{"formula": "rhombohedral Ga4Al3N4As3", "sg": "R3m", "xc": "HISS", "computed band gap [eV]": 0.0}